Simulation summary

At the HSE06 on r2SCAN geometries level, an O atom (of a hydroxyl; neighbours Ga at 1.88 Å (which has 4 O), In at 2.15 Å (6 O); H at 0.988 Å; 0.99 Å from the defect) at interstitial H (charge +1; as a hydroxyl; nearest metals Ga at 2.4 Å, In at 2.5 Å, Ga at 2.5 Å, Ga at 2.8 Å and Ga at 3.0 Å) in amorphous In-Ga-Zn oxide (In:Ga:Zn = 2:3:1) (remark: such values missed their lab check; a learned potential made the glass; includes a lasting rearrangement of the glass; the sign means little, as η is near 1) shows a ¹⁷O C_Q of -5.25 MHz and an EFG asymmetry parameter η of 0.99.